At the r2SCAN level, CoPdNi4 (C2/m) (+3% uniaxial strain along [100], other dimensions held) shows a net magnetic moment μ of 0.90 μB per atom.

At the rev-vdW-DF2 level, trigonal SnPtS3Te (P3m1) (uniaxially strained by +1.6% along [11-20]) shows a density of electronic states g(E) within roughly 0.2 eV on either side of the Fermi level of 0.388 states/eV per atom, a strain-induced change in total energy of 1.070 meV per atom and a uniaxial tensile stress (negative in compression) of 1.203 GPa.

At the r2SCAN level, monoclinic Al7P2Bi3Sb2 (Cm) shows a ⟨d_NN⟩ (Bi site, 4-fold coordination) of 2.714 angstrom.

According to LDA, monoclinic Be2Ge2P3Bi (C2) (remark: doubtful: the gap is so narrow that the bands may be crossed or inverted) has a theoretical band-gap energy of 0.05 eV.

At the r2SCAN+SOC level, B2 RhFe shows a net magnetic moment μ of 2.20 μB per atom. As measured, it has a saturation moment per atom of 1.85 μB (CsCl-type, polycrystal, 52.0 at.% Rh; high-temperature ferromagnetic phase, extrapolated to 0 K, magnetization).

At the PBEsol level, orthorhombic Sc4Sb3Se (Pmm2) shows a density of electronic states g(E) within roughly 0.2 eV on either side of the Fermi level of 0.431 states/eV per atom.

According to r2SCAN, hexagonal SrLi6Zn4 (P-6m2) has a heat of formation of -0.10 eV/atom.

At the SevenNet-l3i5 (machine-learned potential) level, Pd2Cu5 (C2/c) shows a Voigt–Reuss–Hill shear modulus of 39.77 GPa, an aggregate Young's modulus Y (VRH) of 110.0 GPa, a ν (Hill average) of 0.384, an aggregate compressional wave velocity V_P of 4.647 km/s, a polycrystalline shear wave velocity of 2.020 km/s and a θ_D from the mean sound velocity of 289.5 K.

At the r2SCAN level, orthorhombic C13H16Ru (P2_12_12_1) (at 4 GPa) shows an electron effective mass m* of 3.49 m_0.

According to r2SCAN, orthorhombic TiCo2CuAlGa (Pmm2) (Pmm2 ordered phase, 0% dissimilar pairs) has a cell volume per atom of 12.4 Å3/atom.

According to PBEsol, tetragonal RbLi2CrO4 (I-42m) (FM state) has a cell volume per atom of 13.0 Å3/atom.

At the r2SCAN level, rhombohedral Sn3Zn2Te5 (R-3m) (at 4 GPa) shows a density of electronic states g(E) within roughly 0.2 eV on either side of the Fermi level of 0.168 states/eV per atom.

At the LDA level, orthorhombic BiTaSe4 (Pnna) shows a theoretical band-gap energy of 0.00 eV.

According to rev-vdW-DF2, orthorhombic SnO (Pmn2_1) ([100], [001] shear strain component = +2.25%) has an electron effective mass m* of 0.34 m_0.

At the HSE06+D3(BJ) level, ZrSeTe (P21/m) (at 8 GPa) shows a theoretical band-gap energy of 0.00 eV.

According to SevenNet-l3i5 (machine-learned potential), tetragonal Ti4MoWNi2 (P4/mmm) has a heat of formation of -0.34 eV/atom.

According to HSE06+D3, orthorhombic OsCl4 (Cmmm) (+2% (001) biaxial strain) has a net magnetic moment μ of 0.00 μB per atom.

According to PET-OMAD-S+D3(BJ) (machine-learned potential), tetragonal RuAl2 (I4/mmm) has a cell volume per atom of 13.2 Å3/atom.

At the HSE06 level, monoclinic Sr2ZrPbO6 (C2/m) (remark: doubtful) shows an orientationally averaged effective hole mass (harmonic average) of 0.701 m_0.

At the HSE06+D3(BJ) level, NbSn3SSe7 (P3m1) shows a heat of formation of -0.54 eV/atom.

According to HSE06, orthorhombic Sc4P2SbAsO16 (Immm) (uniaxially strained by +1.2% along [010]) has a theoretical band-gap energy of 2.78 eV.

According to LDA, trigonal BaAlGeH (P3m1) (uniaxially strained by +0.5% along [0001]) has a theoretical direct gap E_g,dir of 1.205 eV.

According to PBEsol, Ru2NiRhAl2 (P4mm) (at 5 GPa) has a density of electronic states g(E) within roughly 0.4 eV on either side of the Fermi level of 0.859 states/eV per atom.

At the PBEsol+SOC level, tetragonal Sc6Ru4FeCo (P4/mmm) (uniaxially strained by +3% along [100]) shows a net magnetic moment μ of 0.12 μB per atom.

At the WC level, Mn4NiIn5 (P4/mmm) shows a net magnetic moment μ of 1.32 μB per atom.

At the HISS level, monoclinic MnFeCo2Pd6 (P2_1/m) (in the MnFeCo2Ni6 lattice) shows a density of electronic states g(E) within roughly 0.4 eV on either side of the Fermi level of 0.246 states/eV per atom, a spin polarization P close to the Fermi level of -42.14 % and a maximum site-projected spin moment of 4.041 μB.

According to r2SCAN, orthorhombic ZrPtAu7 (Imm2) has a bulk elastic modulus of 151 GPa.

According to PBEsol, tetragonal Mn8Ge (I4/mmm) has a cell volume per atom of 10.7 Å3/atom.

At the N12 level, trigonal TiW2O8 (P-3m1) shows a mean clamped-ion dielectric constant of 4.403, a directionally averaged long-wavelength refractive index of 2.098 and a Δn (n_e − n_o) of -0.195.

At the PBEsol level, monoclinic Hf2SnSiO8 (P2/m) shows a heat of formation of -2.86 eV/atom.

According to r2SCAN, a two-dimensional structure of B2NSb (+1.5% in-plane biaxial strain) (remark: without LO-TO splitting) has a maximum zone-center phonon frequency (no LO-TO splitting) of 1100 cm⁻¹.

At the rev-vdW-DF2 level, WHfS2Te2 (P-3m1) shows a density of electronic states g(E) within roughly 0.4 eV on either side of the Fermi level of 0.466 states/eV per atom.